First-principles data

[DFT (r2SCAN)] Cr2WMoN4 in P-6m2, No. 187, (11-20) face, t_film = 4.2 Å (remark: doubtful: the cells may be in different spin or electronic states, so their differences needn't come from the stated change): work function = 4.18 eV
[DFT (r2SCAN)] Sr6MgAg in I4/mmm, (100) surface, 5.7 Å film: specific surface energy = 0.40 J/m²
[HSEsol] ScInAl2N4 in P3m1, No. 156, (11-20) face, t_film = 8.3 Å: ionization potential = 5.46 eV
[BEEF-vdW] Y6PdCu5 in Cmmm, (010) surface, 14.6 Å film (remark: doubtful: it includes the strain energy of another functional's geometry): specific surface energy = 1.15 J/m²
[DFT (r2SCAN)] D019 MoIr3, (10-10) face, t_film = 4.7 Å: specific surface energy = 2.98 J/m²
[DFT (PBEsol)] InGa4P5 in R3m, No. 160, neutral missing phosphorus atom (v_P) (site 5 of 5), cell size N_atoms = 30: average outward breathing displacement of the defect's nearest neighbours = -0.188 angstrom, maximum change in position of a host atom = 0.787 angstrom
[DFT (r2SCAN)] Ba3Ti2SnO9 in P-3m1, No. 164, neutral missing oxygen atom (v_O) (next to 2 Ti), cell size N_atoms = 30 (remark: doubtful: the moment doesn't fit the electron count, so bands are partly filled on this k-mesh): net μ_spin per cell = 1.128 μB, maximum site-projected spin moment = 0.255 μB
[vdW-DF-cx] CdHg2S2Se in C2, No. 5, neutral mercury self-interstitial (Hg_i), supercell size: 24 atoms, reference: pure elements (remark: doubtful: it includes the strain energy of another functional's geometry): formation energy = 1.63 eV